Computed values

Compound & Space group & Case & Functional & Density of electronic states g(E) within roughly 0.2 eV on either side of the Fermi level [states/eV per atom] \\
\hline
Pd2Si & Fm-3m & (110) surface, 12.0 Å film & hybrid DFT (HSE06) & 0.248 \\